First-principles data

r2SCAN on r2SCAN+rVV10 geometries run on W(110)-(2×1) with 0.5 ML of O in threefold hollow sites, surface W atom (bonded to O and 10 W, and to F of the adsorbate; 1.2 Å below the adsorbate-free surface's top heavy atom; one of 3 alike) beside reacted MoF6 (split into F5Mo (on O and W) and F (on W)), surface coverage 0.88 nm⁻² (remark: other products may be lower) finished: ground-state Bader charge of W = 0.65 e, Bader charge of W with the core hole (hole charge included) = 0.11 e, range of initial-state W 4f7/2 core-level shifts among like atoms (max − min) = 0.15 eV